Calculated properties

With PBEsol+DMFT, we obtain for Fe$_2$Pd$_5$ (C2/c, #15) (-0.8% uniaxial strain along [010]) a calculated band gap of 0.00 eV.
With DFT-PBEsol, we obtain for Mo2ZnO4 (Fd-3m) (+1.5% uniaxial strain along [110], other dimensions held) a DOS near E$_F$ (about ±0.4 eV) of 0.506 states/eV per atom, a total energy per atom referenced to zero strain of 1.944 meV atom⁻¹ and a σ$_{uniaxial}$ (tensile > 0) of 4.074 GPa.